First-principles data

tetragonal Au₂CuPbTe₄ in I4̄2m
functional: PBEsol
average volume per atom: 30 Å3/atom

trigonal Hf₄TiSe₈Te₂ in P3m1
functional: TM
density of states within about 0.4 eV of the Fermi energy: 0.254 states/eV per atom

PbHg2Te3 in P-3m1
functional: HSE06
average volume per atom: 30 Å3/atom

cubic WAu in Pm3̄m
functional: PBEsol
density of states within about 0.2 eV of the Fermi energy: 1.265 states/eV per atom
mean Fermi velocity ⟨vF⟩: 3.716 10⁵ m/s